When MgCd2Zn2Se5 [#160] is calculated with DFT-r2SCAN, the formation energy is -0.91 eV/atom.

When Y2PdSn [#38] is calculated with DFT-PBEsol, the formation energy is -0.83 eV/atom.

We ran PET-OMAD-S (machine-learned potential) on MgHgTe2 [#122] and found that its formation energy is -0.47 eV/atom.

We ran PET-OMat-S (machine-learned potential) on Ag2GeSTe2 [P3m1] and found that its formation energy is -0.04 eV/atom.

We ran DFT-PBEsol on CuIrS2 [#166] and found that its formation energy is -0.30 eV/atom.

We ran SCAN on Rh6As3P [#42] (remark: doubtful: it includes the strain energy of another functional's geometry) and found that its formation energy is -0.59 eV/atom.

When TiGeSi [#65] is calculated with DFT-PBEsol, the formation energy is -0.39 eV/atom.

We ran PET-OMat-S (machine-learned potential) on ScTiAu2 [#123] and found that its formation energy is -0.57 eV/atom.

We ran HSE06+D3(BJ) on InSiTe3 [#162] and found that its formation energy is -0.28 eV/atom.

We ran DFT-HSE06 on La3PS2 [#71] and found that its formation energy is -2.23 eV/atom.

When Pb5S4Se [#160] is calculated with DFT-HSE06, the formation energy is -0.45 eV/atom.

We ran PBEsol+D3(BJ) on InB3P2Sb2 [#5] (remark: doubtful: it includes the strain energy of another functional's geometry) and found that its formation energy is 0.20 eV/atom.

When Cu2Co [#164] is calculated with DFT-HSE06 (remark: doubtful), the formation energy is 0.10 eV/atom.

When YTi2 [#166] is calculated with optB86b-vdW, the formation energy is 0.25 eV/atom.

When AlBiO2 [#12] is calculated with DFT-PBEsol, the formation energy is -1.94 eV/atom.

We ran DFT-PBEsol on V3SnO8 [Immm] and found that its formation energy is -2.20 eV/atom.

We ran vdW-DF3-opt1 on Zr2MoMg [#123] (remark: doubtful: it includes the strain energy of another functional's geometry) and found that its formation energy is -0.01 eV/atom.

We ran DFT-PBEsol on InGe [#123] and found that its formation energy is 0.17 eV/atom.

We ran DFT-PBEsol on elpasolite Cs2LiLaCl6 [Fm-3m] and found that its formation energy is -2.19 eV/atom.

We ran DFT-HSE06 on HfZrCu [#129] (remark: doubtful: it includes the strain energy of another functional's geometry) and found that its formation energy is -0.13 eV/atom.

When Hf3NbC2N2 [Pmm2] is calculated with DFT-r2SCAN, the formation energy is -1.45 eV/atom.

We ran DFT-HSE06 on Hg3ZnSeTe3 [#8] and found that its formation energy is -0.37 eV/atom.

When SnSi3O8 [#47] is calculated with MS-B86bl, the formation energy is -2.11 eV/atom.

When Cs4Mg2Cd2As3P [#42] is calculated with OFR2 (remark: doubtful: it includes the strain energy of another functional's geometry), the formation energy is -0.62 eV/atom.

When Pb2CdSnS4 [#25] is calculated with SCAN (remark: doubtful: it includes the strain energy of another functional's geometry), the formation energy is -0.56 eV/atom.

We ran DFT-r2SCAN on NaCdPS4 [#82] and found that its formation energy is -0.74 eV/atom.

We ran rev-vdW-DF2 on MoRh2 [#71] and found that its formation energy is -0.17 eV/atom.

When Ba2MnH7 [#8] is calculated with RPA@r2SCAN (remark: doubtful: it includes the strain energy of another functional's geometry), the formation energy is -0.37 eV/atom.

We ran RPA@r2SCAN on RuB [P63/mmc] and found that its formation energy is -0.25 eV/atom.

When HfIrGe [#187] is calculated with RPA@r2SCAN, the formation energy is -0.80 eV/atom.

When AgGa2AsTe2 [#119] is calculated with DFT-r2SCAN, the formation energy is -0.34 eV/atom.

We ran DFT (LDA) on TaMoCSe2 [#156] and found that its formation energy is -0.62 eV/atom.